DFT results

- amorphous mixed oxide of indium, gallium and zinc in the atomic proportions 2:1:3, O atom (bonded to 1 In and 2 Zn; to 2 In and 2 Zn without the defect; 2.70 Å from the defect) at an O vacancy (charge 0; the missing O was bonded to 3 In and 1 Zn; nearest metals In at 2.2 Å, In at 2.3 Å, Zn at 2.4 Å, Zn at 3.2 Å and Zn at 3.2 Å): r2SCAN (remark: such values missed their lab check; a learned potential made the glass; it may ionize in a larger cell; includes a lasting rearrangement of the glass; the sign means little, as η is near 1) NQCC C_Q for ¹⁷O 3.92 MHz, asymmetry parameter of the nuclear quadrupole interaction 0.96
- amorphous gallium zinc oxide with an atomic Ga:Zn ratio of 5:1, O atom (bonded to 2 Ga and 1 Zn; 3.62 Å from the defect) at an O vacancy (charge +2; the missing O was bonded to 3 Ga; nearest metals Ga at 2.6 Å, Ga at 2.7 Å, Ga at 2.8 Å, Ga at 3.0 Å and Ga at 3.4 Å): r2SCAN (remark: such values missed their lab check; a learned potential made the glass) NQCC C_Q for ¹⁷O 4.67 MHz, asymmetry parameter of the nuclear quadrupole interaction 0.41
- amorphous indium gallium oxide with an atomic In:Ga ratio of 2:1, O atom (bonded to 2 In and 1 Ga; to 3 In and 1 Ga without the defect; 2.47 Å from the defect) at interstitial H (charge -1; as a hydroxyl; nearest metals Ga at 2.3 Å, In at 2.4 Å, In at 2.5 Å, In at 2.7 Å and In at 2.8 Å): LAK on r2SCAN geometries (remark: such values missed their lab check; a learned potential made the glass; it may ionize in a larger cell; metals trap two of the electrons, and in HSE06 such forms are almost never as stable as charge +1) NQCC C_Q for ¹⁷O 3.26 MHz
- amorphous mixed oxide of indium, gallium and zinc in the atomic proportions 2:1:1, O atom (bonded to 2 In and 1 Ga; to 3 In and 1 Ga without the defect; 3.12 Å from the defect) at interstitial H (charge -1; as a hydroxyl; nearest metals Ga at 2.2 Å, Zn at 2.3 Å, In at 2.4 Å, In at 3.0 Å and In at 3.0 Å): HSE06 on r2SCAN geometries (remark: such values missed their lab check; a learned potential made the glass; it may ionize in a larger cell; metals trap two of the electrons, and in HSE06 such forms are almost never as stable as charge +1; the sign means little, as η is near 1) NQCC C_Q for ¹⁷O -4.34 MHz
- amorphous mixed oxide of indium, gallium and zinc in the atomic proportions 1:4:1, O atom (bonded to 3 Ga; 3.33 Å from the defect) at an O vacancy (charge 0; the missing O was bonded to 1 In, 1 Ga and 1 Zn; nearest metals In at 2.3 Å, Zn at 2.3 Å, Ga at 2.6 Å, Ga at 2.6 Å and Zn at 3.2 Å): HSE06 on r2SCAN geometries (remark: such values missed their lab check; a learned potential made the glass; it may ionize in a larger cell; includes a lasting rearrangement of the glass) NQCC C_Q for ¹⁷O 3.78 MHz
- amorphous mixed oxide of indium, gallium and zinc in the atomic proportions 4:1:1, O atom (bonded to 3 In and 1 Zn; 3.34 Å from the defect) at an O vacancy (charge +2; the missing O was bonded to 4 In; nearest metals In at 2.0 Å, In at 2.3 Å, In at 2.5 Å, In at 2.6 Å and In at 3.1 Å): r2SCAN (remark: such values missed their lab check; a learned potential made the glass; includes a lasting rearrangement of the glass) NQCC C_Q for ¹⁷O 1.14 MHz, asymmetry parameter of the nuclear quadrupole interaction 0.84
- amorphous mixed oxide of indium, gallium and zinc in the atomic proportions 3:2:1, O atom (bonded to 2 In and 2 Ga; 3.70 Å from the defect) at interstitial H (charge -1; as H on metal; nearest metals In at 1.8 Å, In at 1.9 Å, Zn at 3.0 Å, In at 3.2 Å and Ga at 3.2 Å): HSE06 on r2SCAN geometries (remark: such values missed their lab check; a learned potential made the glass; usually not the lowest form at this charge; includes a lasting rearrangement of the glass; the sign means little, as η is near 1) NQCC C_Q for ¹⁷O 2.66 MHz
- amorphous indium zinc oxide with an atomic In:Zn ratio of 5:1, O atom (bonded to 4 In; 3.43 Å from the defect) at interstitial H (charge -1; as H on metal; nearest metals In at 1.8 Å, In at 2.3 Å, In at 2.5 Å, In at 3.1 Å and In at 3.1 Å): HSE06 on r2SCAN geometries (remark: such values missed their lab check; a learned potential made the glass; usually not the lowest form at this charge; includes a lasting rearrangement of the glass) NQCC C_Q for ¹⁷O -2.27 MHz
- amorphous In-Zn oxide (In:Zn = 1:2), O atom (bonded to 1 In and 3 Zn; 3.04 Å from the defect) at an O vacancy (charge +2; the missing O was bonded to 1 In and 3 Zn; nearest metals Zn at 1.6 Å, Zn at 2.2 Å, Zn at 2.2 Å, In at 3.2 Å and In at 3.3 Å): HSE06 on r2SCAN geometries (remark: such values missed their lab check; a learned potential made the glass; includes a lasting rearrangement of the glass) NQCC C_Q for ¹⁷O -3.91 MHz
- amorphous gallium zinc oxide with an atomic Ga:Zn ratio of 1:5, O atom (bonded to 4 Zn at 1.95 to 2.08 Å), defect-free, melt-quenched sample 3: HSE06 on r2SCAN geometries (remark: such values missed their lab check; a learned potential made the glass) NQCC C_Q for ¹⁷O 1.77 MHz
- amorphous indium zinc oxide with an atomic In:Zn ratio of 2:1, O atom (bonded to 3 In and 1 Zn; 3.59 Å from the defect) at interstitial H (charge +1; as a hydroxyl; nearest metals Zn at 2.4 Å, Zn at 2.5 Å, In at 2.6 Å, Zn at 2.6 Å and Zn at 3.0 Å): LAK on r2SCAN geometries (remark: such values missed their lab check; a learned potential made the glass; the sign means little, as η is near 1) NQCC C_Q for ¹⁷O 1.35 MHz
- amorphous indium gallium oxide with an atomic In:Ga ratio of 1:1, O atom (bonded to 1 In and 2 Ga; 3.78 Å from the defect) at interstitial H (charge +1; as a hydroxyl; nearest metals In at 2.5 Å, Ga at 2.5 Å, Ga at 2.7 Å, Ga at 3.1 Å and Ga at 3.1 Å): HSE06 on r2SCAN geometries (remark: such values missed their lab check; a learned potential made the glass; includes a lasting rearrangement of the glass) NQCC C_Q for ¹⁷O 5.41 MHz
- amorphous Ga2O3, O atom (bonded to 4 Ga at 1.92 to 2.24 Å), defect-free, melt-quenched sample 5: r2SCAN (remark: such values missed their lab check; a learned potential made the glass; the sign means little, as η is near 1) NQCC C_Q for ¹⁷O 2.64 MHz, asymmetry parameter of the nuclear quadrupole interaction 0.90
- amorphous gallium zinc oxide with an atomic Ga:Zn ratio of 2:1, O atom (bonded to 3 Ga; 3.33 Å from the defect) at interstitial H (charge +1; as a hydroxyl; nearest metals Ga at 2.3 Å, Ga at 2.5 Å, Ga at 2.5 Å, Ga at 2.7 Å and Zn at 2.8 Å): HSE06 on r2SCAN geometries (remark: such values missed their lab check; a learned potential made the glass; includes a lasting rearrangement of the glass) NQCC C_Q for ¹⁷O 5.80 MHz
- low-density non-crystalline InGaZnO4 (mass density 5.24 g/cm³), O atom (bonded to 2 In and 2 Zn; 3.17 Å from the defect) at an O vacancy with one H 2.1 Å away (charge -1; as H on metal; the missing O was bonded to 2 Ga and 1 Zn; the metals nearest to the vacant site are Ga at 1.4 Å, Ga at 1.4 Å, Zn at 1.9 Å, Ga at 3.8 Å and In at 3.8 Å): r2SCAN (remark: such values missed their lab check; a learned potential made the glass; metals trap two of the electrons, and in HSE06 such forms are almost never as stable as charge +1) NQCC C_Q for ¹⁷O 2.36 MHz, asymmetry parameter of the nuclear quadrupole interaction 0.85
- amorphous In-Ga-Zn oxide (In:Ga:Zn = 10:1:1), O atom (bonded to 4 In; 3.72 Å from the defect) at interstitial H (charge -1; as H on metal; nearest metals Ga at 1.6 Å, In at 2.9 Å, In at 3.1 Å, Zn at 3.2 Å and In at 3.3 Å): HSE06 on r2SCAN geometries (remark: such values missed their lab check; a learned potential made the glass; the structure isn't a minimum in HSE06; usually not the lowest form at this charge) NQCC C_Q for ¹⁷O 2.59 MHz